DFT results

According to BSE on r²SCAN, CdGaAsS in Pca2_1 (element: S) has a depth of the S K edge's first peak under the conduction band by the Bethe-Salpeter equation of -1.4 eV and a linear dichroism of the S K edge of 0.07 Mb.